Simulation summary

optB86b-vdW run on VSiSb (P4/nmm, tetragonal), point defect Nb(V), 1/8 substitution finished: DOS near EF (about ±0.4 eV) = 0.305 states/eV per atom
HSE06 hybrid DFT run on V5RuSi2 (P-4m2, tetragonal), neutral point defect v(Ru), 32-atom simulation cell finished: DOS near EF (about ±0.4 eV) = 0.463 states/eV per atom
rev-vdW-DF2 run on LaY3Te4 (Cmmm, orthorhombic), neutral point defect V(Te) (next to 1 La and 5 Y), 48-atom simulation cell finished: DOS near EF (about ±0.4 eV) = 0.611 states/eV per atom
HSE06 hybrid DFT run on NbCrS5 (P21/m), sheet, 1 layer (remark: doubtful: the differences between the cells may be largely numerical noise or rounding) finished: WF = 5.4 eV
DFT (PBEsol) run on PtFeO2 (R-3m), (11-20) surface, 5.6 Å film (remark: doubtful) finished: WF = 4.8 eV
r²SCAN-L run on hexagonal Ti3Sn finished: calculated band gap Eg = 0.0 eV
HSE06 hybrid DFT run on Ta5Ru (P4/mmm), (110) surface, 11.3 Å film finished: WF = 4.7 eV
DFT (PBEsol) run on Cu4Zn2Sn2SeS3Te4 (Cm) finished: ΔH_mix relative to Cu2ZnSnSe2Te2 (Fmm2) and Cu2ZnSnS2Te2 (Fmm2) = 0.059 meV atom⁻¹